Calculated properties

Compound & Symmetry & System & Theory & Result \\
\hline
full-Heusler PbPd$_{2}$Sc & - & (110) surface plane, 9.3 Å film & r2SCAN & average nearest-neighbour interatomic distance 2.758 angstrom; slab thickness between the outermost nuclei 7.902 angstrom; minimum nearest-neighbour distance 2.717 angstrom \\
hexagonal Y-Pt-Au-Zn compound Y$_{3}$Pt$_{2}$AuZn$_{3}$ & P$\bar{6}$2m, no. 189 & (10$\bar{1}$0) surface plane, 6.3 Å film & r2SCAN & average nearest-neighbour interatomic distance 2.706 angstrom; slab thickness between the outermost nuclei 4.830 angstrom; minimum nearest-neighbour distance 2.634 angstrom \\
tetragonal rubidium cobalt selenide (RbCo$_{2}$Se$_{2}$) & I4/mmm, no. 139 & (101) surface plane, 3.7 Å film & PBEsol & average nearest-neighbour interatomic distance 2.502 angstrom; slab thickness between the outermost nuclei 2.814 angstrom; minimum nearest-neighbour distance 2.254 angstrom \\
monoclinic Pd-Ni-Au-Sn compound Pd$_{2}$NiAu$_{3}$Sn$_{6}$ & C2/m, no. 12 & (100) surface plane, 10.8 Å film & r2SCAN & average nearest-neighbour interatomic distance 2.693 angstrom; slab thickness between the outermost nuclei 9.390 angstrom; minimum nearest-neighbour distance 2.624 angstrom \\
orthorhombic Ba-Au-Ga compound BaAuGa$_{2}$ & Cmcm, no. 63 & (001) surface plane, 14.4 Å film & r2SCAN & average nearest-neighbour interatomic distance 2.803 angstrom; slab thickness between the outermost nuclei 12.92 angstrom; minimum nearest-neighbour distance 2.532 angstrom \\
tetragonal Co-Pt-Zn compound CoPt$_{4}$Zn & P4/mmm, no. 123 & (110) surface plane, 7.7 Å film & PBEsol & average nearest-neighbour interatomic distance 2.567 angstrom; slab thickness between the outermost nuclei 6.192 angstrom; minimum nearest-neighbour distance 2.494 angstrom \\
cubic Mg-Ni-Ag compound Mg$_{2}$NiAg & Fm$\bar{3}$m, no. 225 & (110) surface plane, 4.5 Å film & r2SCAN & average nearest-neighbour interatomic distance 2.620 angstrom; slab thickness between the outermost nuclei 2.622 angstrom; minimum nearest-neighbour distance 2.583 angstrom \\
IrNi & I41/amd & (001) surface, 7.5 Å film & r2SCAN & average nearest-neighbour interatomic distance 2.555 angstrom; slab thickness between the outermost nuclei 5.563 angstrom; minimum nearest-neighbour distance 2.549 angstrom \\
rhombohedral titanium vanadium telluride (Ti$_{3}$VTe$_{8}$) & R$\bar{3}$m, no. 166 & free-standing 2D crystal, 1 layer & r2SCAN+D3(BJ) & average nearest-neighbour interatomic distance 2.751 angstrom; thickness between the outermost atoms 3.459 angstrom; a-axis length 7.468 angstrom \\
trigonal Mg-Pd-Ag compound Mg$_{4}$Pd$_{2}$Ag$_{3}$ & P$\bar{3}$m1, no. 164 & (10$\bar{1}$0) surface plane, 15.6 Å film & r2SCAN & average nearest-neighbour interatomic distance 2.725 angstrom; slab thickness between the outermost nuclei 14.34 angstrom; minimum nearest-neighbour distance 2.551 angstrom \\
TiTaNb2N4 & P4mm & (110) surface, 8.6 Å film & r2SCAN & average nearest-neighbour interatomic distance 2.120 angstrom; slab thickness between the outermost nuclei 7.128 angstrom; minimum nearest-neighbour distance 1.991 angstrom \\
orthorhombic Mg-Pd-Al compound Mg$_{2}$Pd$_{5}$Al & Pbam, no. 55 & (100) surface plane, 8.1 Å film & r2SCAN & average nearest-neighbour interatomic distance 2.563 angstrom; slab thickness between the outermost nuclei 7.111 angstrom; minimum nearest-neighbour distance 2.488 angstrom \\
tetragonal Ti-Ni-Zn compound TiNi$_{3}$Zn$_{2}$ & P4/mmm, no. 123 & (110) surface plane, 7.7 Å film & r2SCAN & average nearest-neighbour interatomic distance 2.446 angstrom; slab thickness between the outermost nuclei 6.455 angstrom; minimum nearest-neighbour distance 2.372 angstrom \\
tetragonal yttrium scandium arsenide (YScAs) & P4/nmm, no. 129 & (100) surface plane, 8.1 Å film & r2SCAN & average nearest-neighbour interatomic distance 2.848 angstrom; slab thickness between the outermost nuclei 6.630 angstrom; minimum nearest-neighbour distance 2.775 angstrom \\
monoclinic tantalum titanium tin selenide (TaTi$_{2}$Sn$_{2}$Se$_{10}$) & C2/m, no. 12 & free-standing 2D crystal, 2 layers & r2SCAN+D3(BJ) & average nearest-neighbour interatomic distance 2.551 angstrom; thickness between the outermost atoms 9.259 angstrom; average spacing between adjacent layers 6.131 angstrom \\
trigonal thallium chromium fluoride (Tl$_{2}$CrF$_{6}$) & P$\bar{3}$m1, no. 164 & (11$\bar{2}$0) surface plane, 8.7 Å film & r2SCAN & average nearest-neighbour interatomic distance 2.028 angstrom; slab thickness between the outermost nuclei 8.222 angstrom; minimum nearest-neighbour distance 1.756 angstrom \\
monoclinic osmium ruthenium phosphide (OsRuP$_{4}$) & P2/m, no. 10 & (110) surface plane, 10.1 Å film & r2SCAN & average nearest-neighbour interatomic distance 2.255 angstrom; slab thickness between the outermost nuclei 8.241 angstrom; minimum nearest-neighbour distance 2.222 angstrom \\
Hf4TiC2N3 & Immm & (010) surface, 9.0 Å film & r2SCAN & average nearest-neighbour interatomic distance 2.169 angstrom; slab thickness between the outermost nuclei 6.927 angstrom; minimum nearest-neighbour distance 1.980 angstrom \\
tetragonal Mg-Y-Au compound Mg$_{2}$YAu$_{2}$ & I4/mmm, no. 139 & (100) surface plane, 4.0 Å film & r2SCAN & average nearest-neighbour interatomic distance 2.734 angstrom; slab thickness between the outermost nuclei 2.304 angstrom; minimum nearest-neighbour distance 2.699 angstrom \\
LiI & Fm-3m & (110) surface, 10.5 Å film & HSE06 & average nearest-neighbour interatomic distance 2.844 angstrom; slab thickness between the outermost nuclei 8.587 angstrom; minimum nearest-neighbour distance 2.746 angstrom \\
tetragonal uranium oxide selenide & P4/nmm, no. 129 & (100) surface plane, 3.8 Å film & PBEsol & average nearest-neighbour interatomic distance 2.431 angstrom; slab thickness between the outermost nuclei 2.983 angstrom; minimum nearest-neighbour distance 2.231 angstrom \\
trigonal hafnium gallium carbide (Hf$_{10}$Ga$_{6}$C) & P$\bar{3}$1m, no. 162 & (10$\bar{1}$1) surface plane, 8.7 Å film & r2SCAN & average nearest-neighbour interatomic distance 2.539 angstrom; slab thickness between the outermost nuclei 7.940 angstrom; minimum nearest-neighbour distance 2.116 angstrom \\
cubic Zn-Ga-Bi compound ZnGaBi & F$\bar{4}$3m, no. 216 & (110) surface plane, 18.6 Å film & PBEsol & average nearest-neighbour interatomic distance 2.771 angstrom; slab thickness between the outermost nuclei 16.81 angstrom; minimum nearest-neighbour distance 2.578 angstrom \\
trigonal Sc$_{2}$LaNO$_{2}$ & P$\bar{3}$m1, no. 164 & (11$\bar{2}$0) surface plane, 6.4 Å film & r2SCAN & average nearest-neighbour interatomic distance 2.129 angstrom; slab thickness between the outermost nuclei 5.452 angstrom; minimum nearest-neighbour distance 2.012 angstrom \\
tetragonal barium copper nitride (Ba$_{2}$CuN$_{2}$) & I4/mmm, no. 139 & (100) surface plane, 6.0 Å film & r2SCAN & average nearest-neighbour interatomic distance 2.114 angstrom; slab thickness between the outermost nuclei 3.940 angstrom; minimum nearest-neighbour distance 1.767 angstrom \\
tetragonal thorium osmium silicide (ThOsSi$_{3}$) & I4mm, no. 107 & (100) surface plane, 8.4 Å film & r2SCAN & average nearest-neighbour interatomic distance 2.499 angstrom; slab thickness between the outermost nuclei 6.549 angstrom; minimum nearest-neighbour distance 2.306 angstrom \\
Co-Pt-Ni compound Co$_{2}$PtNi$_{2}$ & - & (001)-cut slab, about 8 Å thick ({110} on the underlying tetragonal axes), with Pd for the outermost Co & PBEsol & average nearest-neighbour interatomic distance 2.469 angstrom; thickness between the outermost atoms 7.448 angstrom; distance from a substituent to the closest unsubstituted atom of the slab 2.511 angstrom \\
rhombohedral Ni-Zn compound Ni$_{4}$Zn & R$\bar{3}$m, no. 166 & (10$\bar{1}$1) surface plane, 8.6 Å film & r2SCAN & average nearest-neighbour interatomic distance 2.401 angstrom; slab thickness between the outermost nuclei 7.562 angstrom; minimum nearest-neighbour distance 2.359 angstrom \\
rhombohedral vanadium(IV) selenide & R3m, no. 160 & free-standing 2D crystal, 2 layers & r2SCAN+D3(BJ) & average nearest-neighbour interatomic distance 2.489 angstrom; thickness between the outermost atoms 9.528 angstrom; average spacing between adjacent layers 6.363 angstrom \\
Y8RuCu2 & C2/m & (110) surface, 9.6 Å film & r2SCAN & average nearest-neighbour interatomic distance 2.761 angstrom; slab thickness between the outermost nuclei 9.113 angstrom; minimum nearest-neighbour distance 2.628 angstrom \\
tetragonal titanium iridium germanide (Ti$_{2}$IrGe$_{2}$) & P4/mnc, no. 128 & (101) surface plane, 9.6 Å film & r2SCAN & average nearest-neighbour interatomic distance 2.517 angstrom; slab thickness between the outermost nuclei 9.129 angstrom; minimum nearest-neighbour distance 2.469 angstrom \\
tetragonal Co-Al compound CoAl$_{3}$ & P4$_{2}$/mnm, no. 136 & (100) surface plane, 9.3 Å film & r2SCAN & average nearest-neighbour interatomic distance 2.354 angstrom; slab thickness between the outermost nuclei 7.820 angstrom; minimum nearest-neighbour distance 2.294 angstrom \\